Calculated properties

Q: What does one-shot HSE06 on r2SCAN+rVV10 orbitals and geometries give for I41/amd TiO2 (anatase) as a freestanding (101) slab 6 cation layers thick (2×1 cell, bare, doped with 2 In for Ti and 1 O vacancy per 39 Å² cell, dopants in the outermost cation layer) (remark: the same calculation in r2SCAN+rVV10 missed its lab check)?
A: The E_seg of In from mid-film, negative = favorable is -0.168 eV per In.

Task: estimate the one-shot HSE06 on r2SCAN+rVV10 orbitals and geometries result for a wurtzite GaN (10-10) slab model (space group P63mc, 6 cation layers, no substrate) (2×1 cell, bare, doped with 1 In for Ga per 33 Å² cell, dopants in the outermost cation layer) (remark: the same calculation in r2SCAN+rVV10 missed its lab check).
Answer: E_seg of In from mid-film, negative = favorable -0.176 eV per In